First-principles data

## Si [Fd-3m], B on Si's site at the 90° Shockley partial, Burgers vector 1/6⟨112⟩, line along ⟨110⟩, glide plane (111), core structure: glide set, with the double-period reconstruction, one defect per 15.4 Å of line
HSE06 on r2SCAN geometries results
remark: the same calculation in r2SCAN missed its lab check
defect–dislocation binding energy at EF = EV + 0.09 eV, positive for attraction: 0.40 eV
defect–dislocation binding energy at EF = EV + 0.97 eV, positive for attraction: 0.40 eV